compound & space group & functional & V/N [Å^3/atom] \\
\hline
Rb2CdFCl3 & Immm & r2SCAN & 28 \\
Fr2NaAlCl6 & Fm-3m & HSE06 & 29 \\